According to PBEsol+SOC, cubic NbN has an average DOS within approximately ±0.2 eV of the Fermi level of 0.496 states/eV per atom. At the PET-OMAD-S (machine-learned potential) level, AlBiO4 (I-4) shows an average volume per atom of 19 Å^3/atom. At the DFT-PBE level, HfTi2O6 (C2) shows an average volume per atom of 21 Å^3/atom. According to DFT-PBEsol, Pb2SnTiO6 (P4/mmm) (at 9 GPa) has an average volume per atom of 12 Å^3/atom. According to PET-MAD-S 1.6 (machine-learned potential), Y4Te2Se (R-3m) has a Hill shear modulus of 29.12 GPa, a polycrystalline Young's modulus (Hill) of 74.58 GPa, an elastic stiffness coefficient c$_{11}$ of 88.60 GPa, an elastic stiffness coefficient c$_{12}$ of 27.69 GPa, an elastic stiffness coefficient c$_{13}$ of 46.94 GPa and an elastic stiffness coefficient c$_{33}$ of 95.48 GPa. At the DFT-PBEsol level, W$_{2}$MoO$_{9}$ (Cmmm, orthorhombic) (-0.75% [001] uniaxial strain) shows a calculated smallest direct gap of 0.983 eV. At the DFT (LDA) level, RbPbBr$_{3}$ (Pm-3m, cubic) (at 2 gigapascals) shows an average volume per atom of 36 Å^3/atom. At the DFT-PBEsol level, Ni4GePt (P-6m2) shows a formation enthalpy of -0.1 eV/atom. At the DFT-PBEsol level, C14 Laves phase NbFe2 (P63/mmc) (-1.5% biaxial strain in the (0001) plane) (remark: doubtful) shows a net spin moment of 0.1 μB/atom. According to DFT-PBE, Cr8Co4P11As (Pm) has a lattice parameter a of 5.296 Å, a lattice constant b of 3.119 Å, a unit-cell edge length c of 17.73 Å and a conventional unit-cell parameter β of 90.20 deg. Measurements on IrO2 (P42/mnm) find a formation enthalpy of -249.4 kJ/mol (tetragonal, 298 K). At the vdW-DF2 level, IrO$_{2}$ (P4$_{2}$/mnm, tetragonal) shows a formation enthalpy of -1.1 eV/atom. As measured, AlP (zinc blende, F-43m) has a band gap of 2.43 eV (298 K). According to vdW-DF-cx, 2H-AlP has a calculated electronic band gap of 1.9 eV.